Calculated properties

* hexagonal lithium peroxide (#194), Re substitutional on Li (site 1 of 2), site fraction 1/16: DFT-LDA (remark: doubtful: it includes the strain energy of another functional's geometry) substitution energy -4.57 eV
* monoclinic Mo8P5 (#6), As substitutional on P (site 3 of 5), site fraction 1/10: HSE (remark: doubtful: it includes the strain energy of another functional's geometry) substitution energy 1.27 eV
* monoclinic ferrous pyrophosphate (#12), Si substitutional on P, site fraction 1/6: r²SCAN (remark: doubtful: the reference from which the result counts may be unsound) substitution energy -3.14 eV
* Ba2MgSbO6 (Fm-3m), Bi substituting for Sb, 1 in 4: HSE substitution energy 3.08 eV
* tetragonal MgAu6 (#123), In substitutional on Au (8-fold site), site fraction 1/24: PET-OMat-S (machine-learned potential) substitution energy -0.56 eV
* tetragonal MgHf2Ni9 (#123), Ti substitutional on Hf, site fraction 1/8: GGA-PBEsol substitution energy 0.13 eV
* orthorhombic MnAlF5 (#63), Si substitutional on Al, site fraction 1/6: HSE (remark: doubtful: it includes the strain energy of another functional's geometry) substitution energy 5.65 eV
* Sc2TiRh5B2 (P4/mbm), P substituting for B, 1 in 8: HSE (remark: doubtful: it includes the strain energy of another functional's geometry) substitution energy -0.24 eV
* monoclinic SnWO5 (#5), Al substitutional on Sn, site fraction 1/4: r²SCAN substitution energy -1.72 eV
* orthorhombic Ba4Zn3Ge (#25), Sn substitutional on Ge, site fraction 1/4: r²SCAN substitution energy -0.23 eV
* trigonal SnGe6Si (#156), Bi substitutional on Ge (site 8 of 12), site fraction 1/36: vdW-DF2 substitution energy 0.93 eV
* tetragonal CaMo2Ge2C (#123), S substitutional on C, site fraction 1/4: GGA-PBEsol substitution energy -0.98 eV
* tetragonal ScPd5Te (#123), Se substitutional on Te, site fraction 1/4: r²SCAN+rVV10+SOC (remark: doubtful: it includes the strain energy of another functional's geometry) substitution energy 0.14 eV
* tetragonal SrAg2GaSn (#107), In substitutional on Ag, site fraction 1/10: r²SCAN+rVV10 (remark: doubtful: it includes the strain energy of another functional's geometry) substitution energy -0.39 eV
* tetragonal Pd7CuAs2 (#139), Pb substitutional on As, site fraction 1/6: AM05 (remark: doubtful: it includes the strain energy of another functional's geometry) substitution energy 1.15 eV
* orthorhombic YIrSn (#62), Pd substitutional on Ir, site fraction 1/8: GGA-PBEsol substitution energy -0.37 eV
* tetragonal manganese distannide (#140), Ta substitutional on Mn, site fraction 1/8: r²SCAN (remark: doubtful) substitution energy 0.25 eV
* tetragonal MnCoPd3Ni3 (#99), Mg substitutional on Mn, site fraction 1/4: SevenNet-0 (machine-learned potential) substitution energy -0.56 eV
* NbPd14Ag (P4/mmm), Pt substituting for Pd (site 1 of 5), 1 in 28: DFT-LDA (remark: doubtful: it includes the strain energy of another functional's geometry) substitution energy -0.11 eV
* 1T-palladium diselenide (#164), Pt substitutional on Pd, site fraction 1/9: HSE (remark: doubtful: it includes the strain energy of another functional's geometry) substitution energy -0.49 eV
* trigonal Pt2In3 (#164), Zr substitutional on In (6-fold site), site fraction 1/18: OFR2 (remark: doubtful: it includes the strain energy of another functional's geometry) substitution energy -0.68 eV
* orthorhombic VAu6Cu (#47), Ag substitutional on Cu, site fraction 1/4: MACE-MPA-0 (machine-learned potential) substitution energy -0.16 eV
* A15 Nb3Te, Se substitutional on Te, site fraction 1/8: GGA-PBEsol substitution energy 0.11 eV
* tetragonal RhPt3 (#139), Fe substitutional on Rh, site fraction 1/8: GGA-PBEsol substitution energy -0.71 eV